First-principles data

## CuAu2SbSe4 [#121]
r2SCAN results
unit cell dimension a: 5.820 Å
unit cell dimension c: 12.03 Å
D_calc: 7.294 g cm⁻³
mean nearest-neighbour (NN) spacing: 2.477 Å
shortest center-to-vertex distance in the Cu coordination polyhedron: 2.401 Å
longest Cu bond length in the first coordination shell: 2.401 Å